HSE06@PBE run on Hf2S6Zr in P-3m1 finished: theoretical smallest direct gap = 2.614 eV
GGA-PBEsol run on YAH (yttrium orthoaluminate) finished: theoretical smallest direct gap = 3.929 eV